DFT results

1. CdS3Sr2 (space group P2/m): G0W0 with spin-orbit coupling calculated band gap 3.70 eV
2. As3B4S4 (space group P-3): G0W0 with spin-orbit coupling calculated band gap 1.89 eV